DFT results

At the DFT (PBEsol) level, V<sub>2</sub>PdSi<sub>2</sub> (space group #127) shows a formation energy of -0.5 eV per atom.
According to r2SCAN-L, Pt6CdAl (space group P4/mmm) (on the lattice of Pt6InAl) has a density of states within about 0.2 eV of the Fermi level of 0.857 states/eV per atom.
According to r2SCAN meta-GGA, Y2GaAl4Si (space group Amm2) (+1.5% biaxial strain in the (001) plane, other dimensions held) has a density of states within about 0.2 eV of the Fermi level of 0.231 states/eV per atom and a mean in-plane stress, positive in tension of 2.389 GPa.
According to r2SCAN meta-GGA, Fe<sub>6</sub>GaMg (space group #123) has a density of states within about 0.2 eV of the Fermi level of 0.493 states/eV per atom, a spin polarisation near the Fermi level of -58.01 %, a shear modulus (Hill average) of 48.38 GPa, a Young's modulus (Hill average) of 130.9 GPa, an elastic constant C11 of 159.9 GPa and an elastic constant C12 of 143.5 GPa.